Relaxed structures from a DFT study of As on O's site in HfZrO4 (P-1)

They can include metastable forms and reference structures, such as a clean host or a free molecule. Learned potentials proposed many of the starting structures, and made any amorphous part.

A periodic cell (AsHf12O47Zr12, charge -2, net moment 1 μB), relaxed in HSE06 with forces of up to 0.16 eV/Å left:
72
Lattice="-6.0065 5.1987 -5.2178 -6.0416 -5.2094 -5.2139 -3.3502 0.0228 10.493" pbc="T T T"
O -8.589 -0.934 -7.114
Zr -10.222 0.277 -6.776
Hf -7.433 -2.425 -6.366
Hf -7.361 2.724 -6.306
O -8.919 1.504 -5.718
O -10.936 -1.25 -5.297
O -6.407 -3.953 -5.149
O -11.404 1.304 -5.091
O -6.188 1.282 -5.004
O -8.157 -1.694 -4.403
O -8.104 3.475 -4.403
Hf -4.963 -2.68 -4.227
Hf -9.84 -2.811 -4.08
Hf -9.827 2.375 -4.067
Zr -12.041 -0.207 -3.664
Zr -6.99 -0.155 -3.693
O -8.621 0.958 -3.243
O -5.426 -1.258 -2.752
O -10.483 -1.328 -2.687
O -5.343 3.869 -2.71
O -5.865 -3.829 -2.554
O -10.984 1.362 -2.424
O -5.823 1.376 -2.44
O -12.795 -0.886 -1.768
O -7.688 -0.909 -1.798
O -7.653 4.306 -1.781
O -2.491 -0.777 -1.693
Zr -14.565 0.176 -1.484
Zr -9.349 0.217 -1.451
Zr -4.245 0.254 -1.487
Hf -6.49 -2.397 -1.095
Hf -6.447 2.839 -1.039
O -8.183 -3.536 -0.781
O -8.105 1.703 -0.703
O -3.095 1.769 -0.747
O -10 -1.371 -0.098
O -4.885 -1.303 -0.136
O -10.327 1.134 0.129
O -5.344 1.266 0.147
O -7.246 -1.726 0.733
O -12.365 -1.66 0.799
O -7.204 3.492 0.859
Hf -8.939 -2.883 1.107
Hf -8.885 2.334 1.199
Zr -5.994 -0.281 1.493
Zr -0.913 -0.237 1.516
Zr -11.04 -0.323 1.583
O -2.615 0.892 1.843
O -7.747 -4.329 1.859
O -7.597 0.879 1.877
As -12.124 1.995 2.004
O -9.523 -1.42 2.539
O -4.38 -1.307 2.507
O -9.527 3.863 2.554
O -10.099 -3.885 2.745
O -4.914 1.349 2.773
O -9.734 1.255 2.923
O -6.756 -1.107 3.21
Zr -3.382 0.178 3.737
Zr -8.259 0.13 3.84
Hf -5.557 2.829 4.166
Hf -5.681 -2.435 4.322
O -7.422 -3.478 4.49
O -7.216 1.708 4.527
O -9.327 -1.227 5.095
O -4.084 -1.354 5.186
O -9.123 3.94 5.164
O -4.464 1.203 5.379
O -6.788 -1.05 5.62
Hf -8.024 2.426 6.402
Zr -5.248 -0.31 6.805
O -6.8 1.032 7.212

A periodic cell (AsHf12O47Zr12, charge -3), relaxed in HSE06 with forces of up to 0.20 eV/Å left:
72
Lattice="-6.0065 5.1987 -5.2178 -6.0416 -5.2094 -5.2139 -3.3502 0.0228 10.493" pbc="T T T"
O -8.608 -0.914 -7.136
Zr -10.24 0.301 -6.859
Hf -7.432 -2.416 -6.375
Hf -7.356 2.734 -6.296
O -8.939 1.533 -5.748
O -10.945 -1.236 -5.294
O -6.483 -3.949 -5.195
O -11.402 1.315 -5.085
O -6.19 1.255 -5.005
O -8.167 -1.687 -4.415
O -8.077 3.471 -4.391
Hf -4.962 -2.764 -4.226
Hf -9.835 -2.812 -4.088
Hf -9.804 2.378 -4.07
Zr -12.036 -0.197 -3.666
Zr -6.972 -0.185 -3.69
O -8.616 0.942 -3.258
O -10.481 -1.332 -2.69
O -5.421 -1.276 -2.745
O -5.343 3.817 -2.675
O -5.948 -3.803 -2.503
O -10.976 1.364 -2.426
O -5.832 1.354 -2.436
O -7.692 -0.909 -1.795
O -7.636 4.314 -1.766
O -12.772 -0.865 -1.737
O -2.485 -0.768 -1.675
Zr -9.352 0.219 -1.456
Zr -4.246 0.248 -1.487
Zr -14.551 0.183 -1.444
Hf -6.489 -2.385 -1.074
Hf -6.442 2.838 -1.031
O -8.191 -3.523 -0.769
O -3.121 1.796 -0.773
O -8.112 1.706 -0.705
O -10.005 -1.364 -0.104
O -4.882 -1.294 -0.12
O -10.335 1.143 0.123
O -5.347 1.265 0.149
O -12.344 -1.736 0.807
O -7.254 -1.718 0.754
O -7.199 3.485 0.879
Hf -8.949 -2.888 1.114
Hf -8.89 2.343 1.205
Zr -5.992 -0.276 1.503
Zr -0.835 -0.214 1.515
Zr -11.08 -0.313 1.565
O -2.608 0.898 1.835
O -7.748 -4.333 1.859
O -7.604 0.877 1.869
As -12.085 2.016 1.994
O -9.544 -1.407 2.532
O -4.375 -1.31 2.513
O -9.505 3.876 2.57
O -10.103 -3.877 2.735
O -4.913 1.345 2.765
O -9.727 1.268 2.927
O -6.745 -1.08 3.22
Zr -3.359 0.18 3.724
Zr -8.277 0.12 3.841
Hf -5.555 2.814 4.165
Hf -5.682 -2.422 4.339
O -7.446 -3.413 4.426
O -7.223 1.696 4.515
O -9.324 -1.247 5.099
O -4.059 -1.347 5.189
O -9.111 3.897 5.162
O -4.461 1.197 5.368
O -6.767 -1.057 5.628
Hf -8.027 2.404 6.403
Zr -5.235 -0.319 6.816
O -6.811 1.006 7.21

A periodic cell (AsHf12O47Zr12, charge +7), relaxed in DD-RSH-CAM with forces of up to 0.10 eV/Å left:
72
Lattice="-6.0065 5.1987 -5.2178 -6.0416 -5.2094 -5.2139 -3.3502 0.0228 10.493" pbc="T T T"
O -8.574 -0.933 -7.092
Zr -10.305 0.083 -6.609
Hf -7.398 -2.462 -6.289
Hf -7.388 2.849 -6.339
O -9.049 1.661 -6.143
O -10.966 -1.318 -5.305
O -6.222 -3.909 -5.154
O -6.254 1.251 -5.081
O -11.333 1.231 -5.002
O -8.159 -1.68 -4.505
O -8.09 3.537 -4.506
Hf -9.733 2.477 -4.263
Hf -9.789 -2.887 -4.134
Hf -4.87 2.346 -4.063
Zr -6.976 -0.239 -3.752
Zr -12.008 -0.259 -3.699
O -8.761 0.893 -3.355
O -5.415 -1.317 -2.768
O -10.555 -1.463 -2.733
O -5.303 3.831 -2.682
O -5.528 -3.892 -2.553
O -5.889 1.32 -2.49
O -11.144 1.024 -1.997
O -7.705 -1.035 -1.894
O -2.57 -0.889 -1.903
O -7.614 4.232 -1.86
O -12.78 -0.851 -1.523
Zr -9.181 0.167 -1.542
Zr -4.251 0.23 -1.533
Hf -6.421 -2.425 -1.099
Hf -6.47 2.756 -1.047
O -3.02 1.653 -0.759
O -8.05 -3.611 -0.67
O -8.237 1.689 -0.672
As -11.966 0.327 -0.512
O -4.914 -1.301 -0.162
O -10.601 -0.961 -0.169
O -5.358 1.246 0.12
O -10.724 1.41 0.351
O -7.285 -1.648 0.713
O -7.207 3.511 0.872
O -12.707 -0.103 1.002
Hf -8.774 -2.945 1.184
Hf -8.87 2.46 1.168
Zr -6.044 -0.236 1.484
Zr -0.836 -0.211 1.525
Zr -10.863 -0.144 1.923
O -7.688 0.967 1.94
O -2.446 0.96 1.893
O -7.7 -4.364 1.991
O -4.489 -1.506 2.464
O -9.486 -1.415 2.534
O -9.602 3.898 2.552
O -4.816 1.189 2.703
O -10.093 -3.879 2.753
O -9.946 1.374 2.856
O -6.745 -0.836 3.417
Zr -8.718 -5.037 3.734
Zr -3.182 0.206 3.71
Zr -8.335 0.301 3.83
Hf -5.473 2.566 3.999
Hf -5.499 -2.16 4.169
O -7.153 -3.578 4.512
O -7.219 1.836 4.614
O -9.144 -1.269 5.138
O -4.013 -1.159 5.154
O -9.155 3.931 5.17
O -4.412 1.464 5.353
O -6.411 -1.612 6.005
Hf -8.132 -2.622 6.306
Zr -5.21 -0.124 6.785
O -6.834 1.072 7.119

A periodic cell (AsHf12O47Zr12, charge +6, net moment 1 μB), relaxed in DD-RSH-CAM with forces of up to 0.19 eV/Å left:
72
Lattice="-6.0065 5.1987 -5.2178 -6.0416 -5.2094 -5.2139 -3.3502 0.0228 10.493" pbc="T T T"
O -8.641 -1.084 -7.221
Zr -10.259 0.163 -6.738
Hf -7.375 -2.429 -6.31
Hf -7.375 2.83 -6.345
O -8.997 1.624 -6.03
O -10.949 -1.297 -5.374
O -6.185 -3.936 -5.141
O -6.278 1.214 -5.097
O -11.329 1.261 -5
O -8.192 -1.648 -4.553
O -8.085 3.544 -4.525
Hf -9.786 -2.886 -4.164
Hf -9.71 2.452 -4.24
Hf -4.896 2.278 -4.08
Zr -11.996 -0.266 -3.77
Zr -6.94 -0.304 -3.758
O -8.727 0.899 -3.31
O -10.595 -1.491 -2.769
O -5.314 3.817 -2.763
O -5.379 -1.363 -2.741
O -5.767 -3.908 -2.463
O -5.878 1.282 -2.495
O -11.131 0.985 -2.041
O -7.713 -1.076 -1.925
O -2.57 -0.934 -1.922
O -7.63 4.207 -1.883
O -12.804 -0.907 -1.568
Zr -9.134 0.168 -1.513
Zr -4.232 0.21 -1.523
Hf -6.435 -2.439 -1.071
Hf -6.43 2.777 -1.081
O -2.971 1.601 -0.745
O -8.145 1.651 -0.666
O -8.091 -3.598 -0.645
As -11.929 0.297 -0.624
O -4.913 -1.3 -0.135
O -10.54 -1.08 -0.147
O -5.341 1.253 0.11
O -10.574 1.417 0.26
O -7.329 -1.605 0.705
O -7.214 3.548 0.805
Hf -8.824 -2.9 1.188
Hf -8.84 2.439 1.154
Zr -6.035 -0.245 1.482
Zr -0.851 -0.207 1.508
Zr -11.002 -0.052 1.867
O -12.812 0.921 1.889
O -2.474 0.954 1.888
O -7.695 -4.322 1.984
O -7.639 1.006 1.96
O -4.485 -1.517 2.479
O -9.525 -1.331 2.54
O -9.596 3.896 2.526
O -10.091 -3.858 2.747
O -4.82 1.157 2.703
O -9.953 1.362 2.826
O -6.772 -0.887 3.375
Zr -8.724 -5.035 3.698
Zr -3.175 0.201 3.71
Zr -8.389 0.221 3.797
Hf -5.495 2.518 3.982
Hf -5.496 -2.158 4.179
O -7.143 -3.64 4.528
O -7.227 1.776 4.622
O -9.143 -1.294 5.148
O -4.002 -1.164 5.138
O -9.122 3.911 5.14
O -4.441 1.422 5.358
O -6.415 -1.574 5.951
Hf -8.044 -2.768 6.418
Zr -5.215 -0.141 6.759
O -6.833 1.052 7.134

A periodic cell (AsHf12O47Zr12, charge +5), relaxed in DD-RSH-CAM with forces of up to 0.17 eV/Å left:
72
Lattice="-6.0065 5.1987 -5.2178 -6.0416 -5.2094 -5.2139 -3.3502 0.0228 10.493" pbc="T T T"
O -8.609 -1.036 -7.306
Zr -10.297 0.113 -6.754
Hf -7.502 2.721 -6.389
Hf -7.394 -2.383 -6.313
O -9.065 1.62 -6.066
O -10.935 -1.281 -5.327
O -6.289 -3.875 -5.212
O -11.332 1.261 -5.067
O -6.228 1.319 -5.114
O -7.898 3.49 -4.556
O -8.185 -1.625 -4.547
Hf -9.81 -2.833 -4.163
Hf -4.797 -2.737 -4.114
Hf -9.785 2.388 -4.12
Hf -4.832 2.261 -4.025
Zr -11.994 -0.182 -3.689
Zr -6.975 -0.243 -3.684
O -8.597 0.943 -3.343
O -10.508 -1.366 -2.72
O -5.393 -1.361 -2.71
O -5.336 3.797 -2.692
O -5.786 -3.894 -2.496
O -10.912 1.321 -2.456
O -5.836 1.286 -2.468
O -7.729 -0.974 -1.867
O -2.584 -0.951 -1.924
O -7.639 4.266 -1.852
O -12.784 -0.877 -1.659
Zr -9.334 0.209 -1.498
Zr -4.233 0.202 -1.487
Hf -6.466 -2.397 -1.068
Hf -6.453 2.791 -1.047
O -3.019 1.671 -0.782
O -8.148 -3.541 -0.739
O -8.134 1.67 -0.701
O -4.872 -1.299 -0.104
O -10.15 -1.349 -0.014
As -12.898 -0.22 0.112
O -5.343 1.257 0.128
O -10.439 1.252 0.176
O -7.251 -1.655 0.746
O -7.199 3.555 0.834
Hf -8.921 -2.799 1.043
Hf -8.83 2.408 1.116
Zr -6.008 -0.245 1.518
Zr -0.896 -0.148 1.566
Zr -10.824 -0.146 1.723
O -12.926 0.831 1.759
O -7.727 -4.244 1.905
O -2.539 0.93 1.852
O -7.644 0.951 1.958
O -4.414 -1.372 2.498
O -10.175 -3.793 2.631
O -9.445 -1.331 2.598
O -9.61 3.879 2.564
O -4.848 1.291 2.693
O -9.958 1.338 2.798
O -6.718 -0.94 3.441
Zr -8.759 -4.924 3.463
Zr -3.284 0.177 3.713
Zr -8.314 0.249 3.811
Hf -5.431 2.656 4.019
Hf -5.477 -2.392 4.148
O -7.189 -3.849 4.59
O -7.171 1.824 4.644
O -4.02 -1.299 5.135
O -9.139 -1.232 5.174
O -4.471 1.25 5.29
O -8.503 4.287 5.348
O -6.4 -1.744 5.967
Zr -5.247 -0.231 6.695
O -6.857 0.952 7.101

A periodic cell (AsHf12O47Zr12, charge +4, net moment 1 μB), relaxed in DD-RSH-CAM:
72
Lattice="-6.0065 5.1987 -5.2178 -6.0416 -5.2094 -5.2139 -3.3502 0.0228 10.493" pbc="T T T"
O -8.571 -1.042 -7.315
Zr -10.26 0.157 -6.753
Hf -7.369 -2.405 -6.323
Hf -7.438 2.803 -6.326
O -9.034 1.586 -6.003
O -10.909 -1.28 -5.366
O -6.222 -3.929 -5.181
O -11.372 1.248 -5.077
O -6.241 1.212 -5.081
O -8.166 -1.645 -4.547
O -8.142 3.493 -4.48
Hf -9.805 -2.835 -4.166
Hf -4.772 -2.714 -4.102
Hf -4.872 2.291 -4.092
Hf -9.811 2.367 -4.123
Zr -12.012 -0.175 -3.674
Zr -6.985 -0.249 -3.685
O -8.612 0.917 -3.32
O -5.301 3.861 -2.806
O -10.508 -1.364 -2.717
O -5.393 -1.332 -2.719
O -5.745 -3.876 -2.508
O -5.833 1.33 -2.475
O -10.918 1.32 -2.435
O -2.579 -0.936 -1.915
O -7.612 4.27 -1.867
O -7.729 -0.98 -1.845
O -12.78 -0.868 -1.635
Zr -9.325 0.219 -1.483
Zr -4.232 0.218 -1.506
Hf -6.466 -2.409 -1.073
Hf -6.439 2.808 -1.068
O -2.991 1.655 -0.772
O -8.148 -3.551 -0.725
O -8.108 1.682 -0.712
O -4.908 -1.296 -0.127
O -10.147 -1.343 0.01
O -5.329 1.262 0.122
As -12.819 -0.085 0.197
O -10.391 1.283 0.194
O -7.244 -1.687 0.772
O -7.163 3.539 0.83
Hf -8.901 -2.841 1.086
Hf -8.818 2.427 1.116
Zr -6.01 -0.248 1.504
Zr -0.917 -0.221 1.474
Zr -10.754 -0.113 1.759
O -2.527 0.942 1.844
O -12.788 0.952 1.804
O -7.741 -4.303 1.924
O -7.661 0.932 1.942
O -4.437 -1.361 2.49
O -9.633 3.893 2.464
O -9.411 -1.348 2.615
O -10.135 -3.828 2.685
O -4.848 1.304 2.697
O -9.918 1.37 2.845
O -6.711 -0.921 3.435
Zr -8.748 -5.042 3.57
Zr -3.264 0.185 3.69
Zr -8.304 0.241 3.831
Hf -5.421 2.68 4.029
Hf -5.462 -2.358 4.144
O -7.132 -3.764 4.583
O -7.176 1.837 4.624
O -3.992 -1.277 5.101
O -9.227 3.896 5.088
O -9.125 -1.282 5.166
O -4.467 1.267 5.305
O -6.392 -1.684 5.955
Zr -5.233 -0.2 6.697
O -6.855 0.993 7.096

A periodic cell (AsHf12O47Zr12, charge +3), relaxed in DD-RSH-CAM:
72
Lattice="-6.0065 5.1987 -5.2178 -6.0416 -5.2094 -5.2139 -3.3502 0.0228 10.493" pbc="T T T"
O -8.577 -1.055 -7.33
Zr -10.255 0.147 -6.752
Hf -7.474 2.792 -6.355
Hf -7.359 -2.416 -6.347
O -9.045 1.557 -5.974
O -10.904 -1.289 -5.374
O -6.242 -3.928 -5.169
O -11.384 1.246 -5.073
O -6.239 1.175 -5.084
O -8.167 -1.646 -4.559
O -8.193 3.503 -4.485
Hf -9.804 -2.834 -4.169
Hf -4.884 2.288 -4.114
Hf -9.824 2.358 -4.112
Zr -6.984 -0.266 -3.692
Zr -12.028 -0.18 -3.66
O -8.599 0.918 -3.318
O -5.317 3.85 -2.813
O -10.488 -1.353 -2.723
O -5.391 -1.342 -2.733
O -5.735 -3.886 -2.512
O -5.835 1.323 -2.481
O -10.902 1.327 -2.431
O -2.603 -0.943 -1.926
O -7.623 4.268 -1.879
O -7.721 -0.985 -1.844
O -12.793 -0.912 -1.705
Zr -14.685 0.115 -1.566
Zr -9.315 0.228 -1.477
Zr -4.237 0.223 -1.514
Hf -6.462 -2.418 -1.073
Hf -6.441 2.813 -1.079
O -2.992 1.648 -0.772
O -8.141 -3.558 -0.716
O -8.089 1.68 -0.713
O -4.915 -1.297 -0.135
O -10.095 -1.332 -0.012
O -5.327 1.262 0.123
O -10.352 1.314 0.192
As -12.912 -0.085 0.286
O -7.234 -1.693 0.779
O -7.163 3.549 0.801
Hf -8.895 -2.85 1.114
Hf -8.817 2.441 1.127
Zr -6.011 -0.245 1.507
Zr -0.926 -0.236 1.454
Zr -10.775 -0.105 1.705
O -2.528 0.948 1.845
O -7.73 -4.302 1.939
O -7.656 0.941 1.939
O -12.738 0.991 1.856
O -4.444 -1.35 2.489
O -9.633 3.896 2.467
O -9.419 -1.345 2.6
O -10.11 -3.842 2.711
O -4.851 1.325 2.709
O -9.922 1.374 2.841
O -6.715 -0.912 3.433
Zr -3.269 0.2 3.692
Zr -8.32 0.241 3.817
Hf -5.421 2.732 4.037
Hf -5.466 -2.352 4.157
O -7.069 -3.715 4.585
O -7.179 1.84 4.623
O -3.983 -1.254 5.105
O -9.327 3.82 5.073
O -9.121 -1.301 5.151
O -4.467 1.292 5.322
O -6.384 -1.654 5.966
Hf -8.106 -2.705 6.374
Zr -5.205 -0.179 6.712
O -6.849 1.012 7.101

A periodic cell (AsHf12O47Zr12, charge +2, net moment 1 μB), relaxed in DD-RSH-CAM with forces of up to 0.15 eV/Å left:
72
Lattice="-6.0065 5.1987 -5.2178 -6.0416 -5.2094 -5.2139 -3.3502 0.0228 10.493" pbc="T T T"
O -8.523 -0.992 -7.221
Zr -10.239 0.153 -6.725
Hf -7.348 -2.413 -6.333
Hf -7.43 2.818 -6.348
O -9.055 1.613 -6.009
O -10.898 -1.289 -5.353
O -6.29 -3.935 -5.133
O -11.375 1.237 -5.081
O -6.246 1.205 -5.091
O -8.146 -1.684 -4.507
O -8.175 3.489 -4.465
Hf -9.799 -2.842 -4.159
Hf -4.842 2.274 -4.105
Hf -9.825 2.365 -4.117
Zr -6.96 -0.269 -3.692
Zr -12.015 -0.209 -3.666
O -8.617 0.898 -3.345
O -5.374 -1.359 -2.753
O -5.326 3.83 -2.77
O -10.466 -1.367 -2.713
O -5.716 -3.9 -2.515
O -5.828 1.308 -2.477
O -10.927 1.311 -2.437
O -2.572 -0.914 -1.893
O -7.628 4.275 -1.853
O -7.691 -0.955 -1.823
O -12.782 -0.96 -1.728
Zr -14.566 0.222 -1.516
Zr -9.324 0.233 -1.487
Zr -4.229 0.21 -1.519
Hf -6.448 -2.423 -1.096
Hf -6.44 2.804 -1.077
O -3.01 1.674 -0.787
O -8.154 -3.535 -0.75
O -8.115 1.699 -0.742
O -4.909 -1.296 -0.144
O -10.07 -1.319 -0.019
O -5.331 1.259 0.122
O -10.391 1.306 0.172
As -13.002 -0.415 0.447
O -7.202 -1.723 0.798
O -7.156 3.515 0.797
Hf -8.875 -2.853 1.114
Hf -8.851 2.462 1.113
Zr -6.02 -0.23 1.509
Zr -0.925 -0.239 1.473
Zr -10.77 -0.116 1.681
O -12.753 0.868 1.81
O -2.552 0.912 1.834
O -7.727 -4.352 1.866
O -7.699 0.925 1.891
O -4.46 -1.363 2.481
O -9.597 3.909 2.487
O -9.413 -1.338 2.585
O -10.079 -3.821 2.722
O -4.856 1.327 2.708
O -9.949 1.39 2.818
O -6.667 -0.788 3.462
Zr -3.29 0.185 3.701
Zr -8.341 0.254 3.801
Hf -5.564 -2.374 4.149
Hf -5.422 2.728 4.055
O -7.344 -3.327 4.366
O -7.194 1.808 4.592
O -3.991 -1.25 5.112
O -9.305 3.863 5.092
O -9.138 -1.263 5.159
O -4.459 1.295 5.334
O -6.329 -1.697 6.035
Hf -8.074 -2.742 6.293
Zr -5.151 -0.191 6.739
O -6.832 0.988 7.097

A periodic cell (AsHf12O47Zr12, charge -2, net moment 1 μB), relaxed in DD-RSH-CAM with forces of up to 0.39 eV/Å left:
72
Lattice="-6.0065 5.1987 -5.2178 -6.0416 -5.2094 -5.2139 -3.3502 0.0228 10.493" pbc="T T T"
O -8.593 -0.956 -7.134
Zr -10.21 0.266 -6.772
Hf -7.43 -2.428 -6.364
Hf -7.365 2.725 -6.303
O -8.908 1.497 -5.699
O -10.954 -1.255 -5.299
O -6.399 -3.951 -5.141
O -11.393 1.312 -5.08
O -6.181 1.285 -4.99
O -8.169 -1.668 -4.429
O -8.118 3.498 -4.425
Hf -4.976 -2.671 -4.231
Hf -9.833 -2.809 -4.081
Hf -9.819 2.377 -4.064
Zr -12.049 -0.207 -3.666
Zr -6.997 -0.153 -3.694
O -8.6 0.984 -3.217
O -5.445 -1.255 -2.759
O -10.497 -1.323 -2.697
O -5.365 3.863 -2.716
O -5.856 -3.83 -2.55
O -10.966 1.36 -2.415
O -5.804 1.37 -2.425
O -12.808 -0.903 -1.789
O -7.708 -0.934 -1.827
O -7.674 4.281 -1.804
O -2.498 -0.784 -1.718
Zr -14.564 0.175 -1.486
Zr -4.234 0.254 -1.484
Zr -9.343 0.216 -1.448
Hf -6.495 -2.401 -1.096
Hf -6.455 2.838 -1.038
O -8.169 -3.562 -0.76
O -8.086 1.673 -0.676
O -3.081 1.754 -0.734
O -10.014 -1.379 -0.108
O -4.902 -1.302 -0.145
O -10.305 1.122 0.141
O -5.326 1.267 0.158
O -7.26 -1.7 0.713
O -12.372 -1.649 0.786
O -7.221 3.517 0.839
Hf -8.933 -2.886 1.104
Hf -8.879 2.335 1.203
Zr -6.002 -0.278 1.489
Zr -0.918 -0.235 1.518
Zr -11.039 -0.34 1.575
O -7.73 -4.308 1.881
O -7.575 0.904 1.906
O -2.602 0.91 1.865
As -12.111 1.989 2.029
O -9.539 -1.422 2.525
O -4.402 -1.298 2.496
O -9.537 3.87 2.546
O -10.083 -3.885 2.752
O -4.896 1.351 2.782
O -9.712 1.265 2.934
O -6.776 -1.115 3.196
Zr -3.379 0.175 3.735
Zr -8.253 0.139 3.844
Hf -5.563 2.827 4.161
Hf -5.693 -2.433 4.309
O -7.42 -3.491 4.504
O -7.208 1.696 4.547
O -9.329 -1.223 5.084
O -4.103 -1.362 5.177
O -9.134 3.941 5.16
O -4.449 1.199 5.384
O -6.785 -1.049 5.613
Hf -8.025 2.427 6.405
Zr -5.254 -0.303 6.799
O -6.796 1.042 7.219

A periodic cell (AsHf12O47Zr12, charge -3), relaxed in DD-RSH-CAM:
72
Lattice="-6.0065 5.1987 -5.2178 -6.0416 -5.2094 -5.2139 -3.3502 0.0228 10.493" pbc="T T T"
O -8.616 -0.933 -7.151
Zr -10.231 0.291 -6.852
Hf -7.43 -2.417 -6.373
Hf -7.36 2.737 -6.292
O -8.936 1.527 -5.735
O -10.962 -1.241 -5.297
O -6.473 -3.944 -5.186
O -11.393 1.321 -5.073
O -6.185 1.257 -4.99
O -8.174 -1.667 -4.436
O -8.09 3.49 -4.411
Hf -4.962 -2.759 -4.222
Hf -9.828 -2.809 -4.087
Hf -9.798 2.379 -4.068
Zr -12.042 -0.198 -3.667
Zr -6.977 -0.183 -3.69
O -8.598 0.965 -3.236
O -5.438 -1.277 -2.752
O -10.495 -1.328 -2.7
O -5.361 3.814 -2.678
O -5.936 -3.809 -2.495
O -5.816 1.348 -2.422
O -10.958 1.36 -2.419
O -12.783 -0.881 -1.756
O -7.712 -0.932 -1.821
O -7.655 4.293 -1.787
O -2.492 -0.775 -1.698
Zr -9.349 0.22 -1.454
Zr -4.238 0.251 -1.484
Zr -14.549 0.18 -1.447
Hf -6.494 -2.387 -1.075
Hf -6.448 2.836 -1.03
O -3.107 1.782 -0.759
O -8.178 -3.546 -0.749
O -8.095 1.68 -0.682
O -10.02 -1.372 -0.114
O -4.898 -1.29 -0.129
O -10.316 1.132 0.132
O -5.33 1.267 0.16
O -7.267 -1.695 0.735
O -12.35 -1.732 0.793
O -7.214 3.506 0.858
Hf -8.945 -2.888 1.114
Hf -8.887 2.343 1.208
Zr -5.999 -0.272 1.501
Zr -0.838 -0.213 1.517
Zr -11.086 -0.329 1.556
O -7.735 -4.316 1.878
O -7.585 0.9 1.894
O -2.594 0.916 1.856
As -12.089 2.008 2.002
O -9.564 -1.407 2.521
O -4.393 -1.299 2.5
O -9.515 3.886 2.562
O -10.086 -3.876 2.743
O -4.896 1.347 2.774
O -9.706 1.283 2.939
O -6.765 -1.089 3.206
Zr -3.355 0.179 3.72
Zr -8.273 0.129 3.842
Hf -5.562 2.81 4.161
Hf -5.692 -2.415 4.326
O -7.444 -3.424 4.441
O -7.217 1.682 4.533
O -9.321 -1.247 5.093
O -4.072 -1.355 5.18
O -9.121 3.898 5.16
O -4.446 1.195 5.374
O -6.753 -1.056 5.619
Hf -8.027 2.404 6.406
Zr -5.238 -0.311 6.81
O -6.807 1.013 7.218

A periodic cell (AsHf12O47Zr12, charge +5), relaxed in r2SCAN with forces of up to 0.19 eV/Å left:
72
Lattice="-6.0065 5.1987 -5.2178 -6.0416 -5.2094 -5.2139 -3.3502 0.0228 10.493" pbc="T T T"
O -8.602 -1.032 -7.274
Zr -10.298 0.13 -6.746
Hf -7.488 2.73 -6.374
Hf -7.389 -2.378 -6.31
O -9.065 1.65 -6.072
O -10.924 -1.29 -5.314
O -6.301 -3.878 -5.218
O -11.348 1.274 -5.078
O -6.233 1.325 -5.12
O -8.176 -1.654 -4.525
O -7.899 3.456 -4.523
Hf -9.815 -2.832 -4.165
Hf -4.79 -2.753 -4.108
Hf -9.783 2.384 -4.122
Hf -4.84 2.27 -4.028
Zr -11.989 -0.187 -3.694
Zr -6.961 -0.243 -3.689
O -8.62 0.923 -3.372
O -10.48 -1.379 -2.713
O -5.359 -1.37 -2.7
O -5.309 3.788 -2.686
O -5.81 -3.879 -2.5
O -10.936 1.328 -2.46
O -5.862 1.299 -2.473
O -2.542 -0.918 -1.882
O -7.697 -0.962 -1.838
O -7.605 4.286 -1.816
O -12.779 -0.888 -1.674
Zr -9.338 0.204 -1.49
Zr -4.24 0.204 -1.484
Hf -6.457 -2.397 -1.064
Hf -6.445 2.788 -1.047
O -8.159 -3.509 -0.765
O -3.026 1.701 -0.801
O -8.141 1.698 -0.725
O -4.857 -1.308 -0.095
O -10.152 -1.349 -0.013
As -12.887 -0.252 0.095
O -5.356 1.267 0.123
O -10.456 1.259 0.169
O -7.249 -1.678 0.764
O -7.199 3.53 0.848
Hf -8.927 -2.789 1.038
Hf -8.837 2.404 1.113
Zr -5.997 -0.253 1.513
Zr -0.89 -0.155 1.552
Zr -10.831 -0.136 1.731
O -12.912 0.865 1.791
O -2.567 0.908 1.813
O -7.748 -4.244 1.876
O -7.669 0.931 1.927
O -4.384 -1.389 2.504
O -10.209 -3.767 2.62
O -9.43 -1.339 2.6
O -9.596 3.864 2.551
O -4.873 1.295 2.683
O -9.967 1.355 2.803
Zr -8.79 -4.91 3.459
O -6.693 -0.935 3.471
Zr -3.287 0.172 3.713
Zr -8.315 0.252 3.82
Hf -5.418 2.652 4.019
Hf -5.475 -2.403 4.155
O -7.193 -3.833 4.581
O -7.168 1.853 4.635
O -4.008 -1.311 5.139
O -9.123 -1.243 5.179
O -4.48 1.251 5.284
O -8.539 4.26 5.334
O -6.397 -1.769 5.986
Zr -5.248 -0.238 6.685
O -6.879 0.947 7.074
